First-principles data

1. Ge4Se3S (P-1), interstitial W, an ordered alloy: r2SCAN+rVV10 d$_{min}$(W–S), q = +4 2.40 angstrom, d$_{min}$(W–S), q = +3 2.40 angstrom, d$_{min}$(W–S), q = +2 2.38 angstrom, d$_{min}$(W–S), q = +1 2.41 angstrom, d$_{min}$(W–Ge), q = -2 2.46 angstrom, d$_{min}$(W–S), q = -3 2.37 angstrom